Calculated properties

According to r2SCAN, YAg₃OIBr₃ (P4/nmm, no. 129) has a G-modulus of 10 GPa and an E of 27 GPa.
At the r2SCAN level, Li7NbO6 (R3) shows a G-modulus of 62 GPa and an E of 156 GPa.
At the r2SCAN+rVV10 level, Ag₃PSe₄ (C2, no. 5) shows a G-modulus of 10 GPa and an E of 28 GPa.
At the r2SCAN level, Sc₃Os₃Ge₂Si (P6̄2m, no. 189) shows a G-modulus of 118 GPa and an E of 292 GPa.